* MgAl2O4 spinel [Fd-3m], Mo on Al's site: r2SCAN with HSE06 band edges most positive thermodynamically stable charge state 3 e, lowest value of q among the stable charge states -1 e